Simulation summary

Np3PuO8 [Pm-3m]
functional: DFT-r2SCAN
effective DOS Nv (T = 300 K): 4.9e+19 per cm³
separation of the two highest valence bands in the VBM spin channel: 0.28 eV
energy separation between the spin-up and spin-down valence-band maxima: 0.47 eV

Ba2YMoO6 [P21/c]
functional: r2SCAN+U
effective DOS Nv (T = 300 K): 2.5e+20 per cm³
separation of the two highest valence bands in the VBM spin channel: 0.00 eV
energy separation between the spin-up and spin-down valence-band maxima: 1.68 eV

Rb2Mg3HgF12 [R-3m]
functional: DFT-r2SCAN
effective DOS Nv (T = 300 K): 6.8e+20 per cm³
separation of the two highest valence bands in the VBM spin channel: 0.00 eV
energy separation between the spin-up and spin-down valence-band maxima: 0.05 eV

Mn2Fe(PO4)3 [C2/c]
functional: r2SCAN+U
effective DOS Nv (T = 300 K): 6e+19 per cm³
separation of the two highest valence bands in the VBM spin channel: 0.03 eV
energy separation between the spin-up and spin-down valence-band maxima: 0.98 eV

Mn3CrO6 [R-3]
functional: r2SCAN+U
effective DOS Nv (T = 300 K): 2.4e+20 per cm³
separation of the two highest valence bands in the VBM spin channel: 0.07 eV
energy separation between the spin-up and spin-down valence-band maxima: 1.57 eV

Ba2Fe(HP2O7)(P2O7) [P1]
functional: r2SCAN+U
effective DOS Nv (T = 300 K): 4.3e+20 per cm³
separation of the two highest valence bands in the VBM spin channel: 0.08 eV
energy separation between the spin-up and spin-down valence-band maxima: 0.13 eV

BiNi2InO6 [R3]
functional: r2SCAN+U
effective DOS Nv (T = 300 K): 9.5e+20 per cm³
separation of the two highest valence bands in the VBM spin channel: 0.00 eV
energy separation between the spin-up and spin-down valence-band maxima: 0.01 eV

orthorhombic perovskite SrUO3
functional: r2SCAN+U
effective DOS Nv (T = 300 K): 6.6e+19 per cm³
separation of the two highest valence bands in the VBM spin channel: 0.05 eV
energy separation between the spin-up and spin-down valence-band maxima: 2.98 eV